First-principles data

NiAs-type AlP (space group P63/mmc), at 8 GPa by HSE12s -> average DOS within approximately ±0.2 eV of the Fermi level 0.090 states/eV per atom
NbB (space group No. 11) by rev-vdW-DF2 -> average DOS within approximately ±0.4 eV of the Fermi level 0.246 states/eV per atom
Mn2Fe (space group C2/c) by MEAM (force field) -> G_VRH 38.07 GPa, Young's modulus E in the Hill approximation 104.9 GPa, ν (Hill average) 0.378, vL (polycrystal) 5.078 km/s, speed of sound (shear waves, polycrystal) 2.250 km/s, Debye temperature (elastic) 328.4 K
InYGe2O7 (space group No. 5) by PBEsol -> volume 13.4 A^3/atom